Computed values

Compound  Space group  Theory  Result
LiHf2ZrN4  P4/mmm  r²SCAN  resistivity times mean free path 18.0 10⁻¹⁶ Ω m²; resistivity times mean free path, along the best axis 17.9 10⁻¹⁶ Ω m²; resistivity times mean free path, along the worst axis 18.0 10⁻¹⁶ Ω m²; spin polarisation of the current, negative for the minority spin 0.00 %
CaTa3O6  No. 71  r²SCAN  resistivity times mean free path 36.8 10⁻¹⁶ Ω m²; resistivity times mean free path, along the best axis 21.0 10⁻¹⁶ Ω m²; resistivity times mean free path, along the worst axis 106.7 10⁻¹⁶ Ω m²; spin polarisation of the current, negative for the minority spin 0.00 %
Fe2GaAs2  No. 6  r²SCAN  resistivity times mean free path 39.2 10⁻¹⁶ Ω m²; resistivity times mean free path, along the best axis 34.6 10⁻¹⁶ Ω m²; resistivity times mean free path, along the worst axis 48.6 10⁻¹⁶ Ω m²; spin polarisation of the current, negative for the minority spin 0.00 %
Mg2Ti3N5  R-3m  r²SCAN  resistivity times mean free path 27.0 10⁻¹⁶ Ω m²; resistivity times mean free path, along the best axis 18.2 10⁻¹⁶ Ω m²; resistivity times mean free path, along the worst axis 933.0 10⁻¹⁶ Ω m²; spin polarisation of the current, negative for the minority spin 0.00 %
MgZn2Al2Ge2  P-3m1  PBEsol  resistivity times mean free path 27.0 10⁻¹⁶ Ω m²; resistivity times mean free path, along the best axis 20.4 10⁻¹⁶ Ω m²; resistivity times mean free path, along the worst axis 77.4 10⁻¹⁶ Ω m²; spin polarisation of the current, negative for the minority spin 0.00 %
Pr23Os7Cd4  P63mc  r²SCAN  resistivity times mean free path 71.6 10⁻¹⁶ Ω m²; resistivity times mean free path, along the best axis 67.7 10⁻¹⁶ Ω m²; resistivity times mean free path, along the worst axis 80.8 10⁻¹⁶ Ω m²; spin polarisation of the current, negative for the minority spin 0.00 %
LiNiPtSb  P4/nmm  PBEsol  resistivity times mean free path 10.5 10⁻¹⁶ Ω m²; resistivity times mean free path, along the best axis 7.9 10⁻¹⁶ Ω m²; resistivity times mean free path, along the worst axis 12.6 10⁻¹⁶ Ω m²; spin polarisation of the current, negative for the minority spin 0.00 %; ratio of the highest to the lowest plasma frequency 1.31
Sr3LaTi4N8  No. 99  r²SCAN  resistivity times mean free path 32.2 10⁻¹⁶ Ω m²; resistivity times mean free path, along the best axis 30.1 10⁻¹⁶ Ω m²; resistivity times mean free path, along the worst axis 37.3 10⁻¹⁶ Ω m²; spin polarisation of the current, negative for the minority spin 0.00 %
Bi17As2  No. 12  r2SCAN+rVV10  resistivity times mean free path 35.0 10⁻¹⁶ Ω m²; resistivity times mean free path, along the best axis 27.9 10⁻¹⁶ Ω m²; resistivity times mean free path, along the worst axis 47.1 10⁻¹⁶ Ω m²; spin polarisation of the current, negative for the minority spin 0.00 %
Sc4NbN5  No. 87  r²SCAN  resistivity times mean free path 14.3 10⁻¹⁶ Ω m²; resistivity times mean free path, along the best axis 10.1 10⁻¹⁶ Ω m²; resistivity times mean free path, along the worst axis 18.2 10⁻¹⁶ Ω m²; spin polarisation of the current, negative for the minority spin 0.00 %
Pd7AuGe  No. 44  r²SCAN  resistivity times mean free path 9.8 10⁻¹⁶ Ω m²; resistivity times mean free path, along the best axis 9.5 10⁻¹⁶ Ω m²; resistivity times mean free path, along the worst axis 10.2 10⁻¹⁶ Ω m²; spin polarisation of the current, negative for the minority spin 0.00 %
L10 CoNi  P4/mmm  r²SCAN  resistivity times mean free path 6.5 10⁻¹⁶ Ω m²; resistivity times mean free path, along the best axis 6.1 10⁻¹⁶ Ω m²; resistivity times mean free path, along the worst axis 7.4 10⁻¹⁶ Ω m²; spin polarisation of the current, negative for the minority spin 44 %
LiTi8C7O2  No. 164  r²SCAN  resistivity times mean free path 26.5 10⁻¹⁶ Ω m²; resistivity times mean free path, along the best axis 18.3 10⁻¹⁶ Ω m²; resistivity times mean free path, along the worst axis 236.9 10⁻¹⁶ Ω m²; spin polarisation of the current, negative for the minority spin 0.00 %
TaC  No. 194  r2SCAN+rVV10  resistivity times mean free path 17.7 10⁻¹⁶ Ω m²; resistivity times mean free path, along the best axis 17.6 10⁻¹⁶ Ω m²; resistivity times mean free path, along the worst axis 17.8 10⁻¹⁶ Ω m²; spin polarisation of the current, negative for the minority spin 0.00 %
Ti8O5N3F8  No. 123  r²SCAN  resistivity times mean free path 20.1 10⁻¹⁶ Ω m²; resistivity times mean free path, along the best axis 17.1 10⁻¹⁶ Ω m²; resistivity times mean free path, along the worst axis 30.6 10⁻¹⁶ Ω m²; spin polarisation of the current, negative for the minority spin 0.00 %
NaBa3Ca3  No. 107  r²SCAN  resistivity times mean free path 56.0 10⁻¹⁶ Ω m²; resistivity times mean free path, along the best axis 48.5 10⁻¹⁶ Ω m²; resistivity times mean free path, along the worst axis 81.5 10⁻¹⁶ Ω m²; root-mean-square Fermi velocity 2.61 10⁵ m/s